- Ni3Sn4 (C2/m), (110) surface, 7.6 Å film: DFT-LDA density of states within about 0.2 eV of the Fermi level 0.663 states/eV per atom
- Ta2NbIr (Fm-3m, #225), (110) face, 9.0 Å film: DFT (r2SCAN) density of states within about 0.2 eV of the Fermi level 0.703 states/eV per atom
- hcp In (P63/mmc), (0001) surface, 15.8 Å film: DFT (r2SCAN) density of states within about 0.2 eV of the Fermi level 0.466 states/eV per atom
- ScTaGe4 (F222, #22), (110) face, 6.6 Å film: WC density of states within about 0.2 eV of the Fermi level 0.440 states/eV per atom
- Cd2SSe (R-3m, #166), (11-20) face, 5.9 Å film: DFT (r2SCAN) density of states within about 0.2 eV of the Fermi level 0.268 states/eV per atom
- MoSi2-type Ti2Pd (I4/mmm), (110) surface, 8.8 Å film: DFT-LDA density of states within about 0.2 eV of the Fermi level 1.401 states/eV per atom
- Ti3CoPd2Ge3 (Amm2, #38), (010) face, 22.9 Å film: DFT (r2SCAN) density of states within about 0.2 eV of the Fermi level 0.677 states/eV per atom
- TiMoN (I4_1md, #109): DFT (PBEsol) density of states within about 0.2 eV of the Fermi level 0.811 states/eV per atom